Calculated properties

Formula & Symmetry & Theory & Remark & Mean distance from the Sb site to its first shell of neighbours [Å] \\
\hline
AlBSb2 & No. 156 & r²SCAN & doubtful: the result may have an error that comes from the set-up or the analysis & 2.469 \\
GaB2Sb2P & No. 38 & r2SCAN+rVV10 & doubtful: a label or description may not fit the structure that was computed & 2.137 \\
Sb2FeAlO6 & No. 12 & GGA-PBEsol & - & 2.052 \\
Sn2Si3GeSb8 & No. 6 & r²SCAN & - & 2.715 \\